First-principles data

Formula; Space group; Case; Functional; Volume [Å³ per atom]
Pt4Ge; Cmmm; -; BEEF-vdW; 16.8
ordered PbSe0.5Te0.5; Pmm2; +0.8% uniaxial strain along [010]; PBEsol; 31.5